Na3 Te3 Tl1 (space group Pm3̄m, cubic)
functional: DFT-PBE
cell volume per atom: 35.9 Å^3/atom

B1 In1 P2 (space group R3m, rhombohedral), (112̄0) slab, 7.4 Å film
functional: DFT-PBE
valence band maximum below the vacuum level: 4.97 eV

Ga6P2NAs3 (space group P31m)
functional: DFT-PBE
bulk elastic modulus: 75 GPa

tetragonal bismuthyl chloride
functional: HSE06@PBE
calculated electronic band gap: 3.63 eV
observed: band gap = 3.19 eV